First-principles data

formula  space group  system  method  remark  density of states within about 0.2 eV of the Fermi energy [states/eV per atom]
ScNi$_{2}$Sb(10-10) surface  P6$_{3}$/mmc, #194  3.6 Å film  DFT-HSE06  doubtful: the average over energy may be far from the value at the Fermi level itself, and can even change the other way  0.481
MgYCu$_{2}$(110) surface  Fm-3m, #225  4.6 Å film  MGGAC  doubtful  0.995